Simulation summary

rev-vdW-DF2 run on CNH2 adsorbed on θ-CuAl2(001) with Al termination finished: shortest bond from adsorbate C to surface Al = 1.94 Å, shortest bond from adsorbate N to surface Al = 2.03 Å, C-N bond length within the adsorbate = 1.49 Å, N-H bond length within the adsorbate = 1.02 Å
rev-vdW-DF2 run on CH3CHO adsorbed on Al-terminated RuAl(100) finished: shortest bond from adsorbate C to surface Al = 2.06 Å, shortest bond from adsorbate O to surface Al = 1.77 Å, longest C-H bond length within the adsorbate = 1.11 Å, C-C bond length within the adsorbate = 1.52 Å, C-O bond length within the adsorbate = 1.45 Å